r2SCAN gives a neutral Cu vacancy in ThCuPO (space group R-3m) (Cu-rich) a formation energy E_f of 1.36 eV.